At the PET-MAD-S 1.6 (machine-learned potential) level, Rb6AuCuO2 (space group P-6m2) (+2.4% biaxial strain in the (0001) plane) shows an E_strain of 2.481 meV per atom and an avg. in-plane stress (+ = tension) of 0.447 GPa.
At the MACE-MPA-0 (machine-learned potential) level, Co3Au3Sn2 (space group Amm2) (uniaxially strained by -2% along [100]) shows an E_strain of 0.863 meV per atom and a σ_uniaxial (tensile > 0) of -0.893 GPa.
At the PBE+D3(BJ) level, chalcopyrite silver aluminium selenide (+1.5% isotropic strain within the (110) plane) shows an E_strain of 2.849 meV per atom and an avg. in-plane stress (+ = tension) of 1.247 GPa.
According to DFT (PBE), α-sodium iridate (-4.5% biaxial strain in (001), no Poisson relaxation) (remark: doubtful) has an E_strain of 38.44 meV per atom.
According to revPBE+D3(BJ), InAlO3 (space group R32) (-0.5% biaxial strain in the (0001) plane) has an E_strain of 0.653 meV per atom and an avg. in-plane stress (+ = tension) of -2.036 GPa.
According to SevenNet-l3i5 (machine-learned potential), Mg5ZnO6 (space group C2/m) (-1.5% isotropic strain within the (010) plane) has an E_strain of 4.330 meV per atom and an avg. in-plane stress (+ = tension) of -4.859 GPa.
At the MACE-MPA-0 (machine-learned potential) level, YbScSi2 (space group Amm2) (+0.75% isotropic strain within the (100) plane) shows an E_strain of 1.008 meV per atom and an avg. in-plane stress (+ = tension) of 1.050 GPa.
At the PBEsol+D3(BJ) level, InGaSe2 (space group R3m) (-1.6% biaxial strain in the (0001) plane) shows an E_strain of 4.448 meV per atom and an avg. in-plane stress (+ = tension) of -1.712 GPa.
At the DFT-LDA level, CsBiO3 (space group Pm-3m) (uniaxially strained by -0.8% along [001]) shows an E_strain of 0.685 meV per atom and a σ_uniaxial (tensile > 0) of -1.629 GPa.
At the PBE+D3(BJ) level, Hf2ZrS6 (space group P-3m1) (uniaxial [1-100] strain of +1.5%, laterally clamped) shows an E_strain of 2.123 meV per atom and a σ_uniaxial (tensile > 0) of 2.065 GPa.
At the DFT (PBEsol) level, Hf2ZrTiO8 (space group Pm) (+1.5% isotropic strain within the (001) plane) shows an E_strain of 2.514 meV per atom and an avg. in-plane stress (+ = tension) of 2.609 GPa.
At the DFT-LDA level, Zn2SSe (space group P3m1) (+0.75% isotropic strain within the (0001) plane) shows an E_strain of 0.925 meV per atom and an avg. in-plane stress (+ = tension) of 1.128 GPa.
At the DFT (PBEsol) level, MgGeO3 (space group Cm) (+1% uniaxial strain along [100]) shows an E_strain of 0.269 meV per atom and a σ_uniaxial (tensile > 0) of 1.007 GPa.
According to PET-OMAD-S (machine-learned potential), tetragonal hafnia (uniaxially strained by +3% along [100]) has an E_strain of 7.155 meV per atom and a σ_uniaxial (tensile > 0) of 7.122 GPa.
According to MACE-MPA-0 (machine-learned potential), InGaAl2O6 (space group R3) (-1.2% isotropic strain within the (10-10) plane) has an E_strain of 3.223 meV per atom and an avg. in-plane stress (+ = tension) of -4.353 GPa.
According to PET-OMat-S (machine-learned potential), CuSiP2 (space group I-42d) (+2.4% biaxial strain in (001), no Poisson relaxation) has an E_strain of 12.02 meV per atom and an avg. in-plane stress (+ = tension) of 4.226 GPa.
At the PET-OMAD-S (machine-learned potential) level, SnSi7C8 (space group R3m) (+2% uniaxial strain along [11-20], other dimensions held) shows an E_strain of 5.544 meV per atom and a σ_uniaxial (tensile > 0) of 7.974 GPa.
According to DFT-LDA, PbTiO3 (space group P4mm) (+3.6% biaxial strain in the (001) plane) has an E_strain of 24.71 meV per atom and an avg. in-plane stress (+ = tension) of 9.345 GPa.
At the MACE-MPA-0 (machine-learned potential) level, AlH3 (space group R-3c) (-2.4% biaxial strain in the (0001) plane) shows an E_strain of 2.602 meV per atom and an avg. in-plane stress (+ = tension) of -2.074 GPa.
According to CHGNet 0.3.0+D3(BJ) (machine-learned potential), Zr3Se2S4 (space group P-1) (+1% isotropic strain within the (001) plane) has an E_strain of 1.169 meV per atom and an avg. in-plane stress (+ = tension) of 0.856 GPa.
According to PET-OMat-S (machine-learned potential), Pd2Ni2SiGe3 (space group Pm) (-1.5% isotropic strain within the (001) plane) has an E_strain of 3.801 meV per atom and an avg. in-plane stress (+ = tension) of -2.712 GPa.
According to PET-MAD-S 1.6 (machine-learned potential), Hf3P2S3 (space group P-62m) (-3% biaxial strain in the (0001) plane) has an E_strain of 42.88 meV per atom and an avg. in-plane stress (+ = tension) of -12.61 GPa.
At the MACE-MPA-0 (machine-learned potential) level, NiO (nickel(II) oxide) (space group Fm-3m) (-2.4% isotropic strain within the (001) plane) shows an E_strain of 14.16 meV per atom and an avg. in-plane stress (+ = tension) of -10.27 GPa.
At the DFT (PBE) level, WMoO6 (space group Pmm2) (uniaxially strained by +3% along [100]) (remark: doubtful) shows an E_strain of 15.76 meV per atom.